Simulation summary

crystal; space group; functional; unscreened Drude plasma frequency ħω_p [eV]; smallest eigenvalue of the unscreened plasma frequency tensor [eV]; energy of the lowest-lying plasmon [eV]; plasmonic FOM (−Re ε/Im ε) at 633 nm; total solar absorptance of an opaque surface [%]; fraction of daylight transmitted by a 10-nm-thick film [%]
orthorhombic Sr5LaZn6 intermetallic; Cmmm; r2SCAN meta-GGA; 3.48; 2.85; 10.09; 0.55; 33; 37